Calculated properties

formula, system, method, remark, shortest Si–Cl bond length [angstrom], maximum Si–Cl bond length [angstrom], Si–O(surf) bond length [angstrom], height relative to the topmost heavy atom of the surface before adsorption [angstrom]
"TiO2(001) (anatase, hydroxylated, terminal OH at 4.7 nm⁻²)", "Si atom (bonded to 4 Cl, and to O of the surface) of intact adsorbed SiCl4, 0.78 nm⁻² coverage", r2SCAN+rVV10, the real surface's full reconstruction is left out, 2.04, 2.28, 1.65, 0.9